Computed values

| compound | space group | case | method | result |
|---|---|---|---|---|
| KFeF3 | #123 | at 1.5 GPa | PBEsol | magnetic moment 0.0 μ_B/atom |
| MnNiP2S6 | - | sheet, -1% uniaxial strain along a shortest lattice vector | PBE | EA 5.1 eV |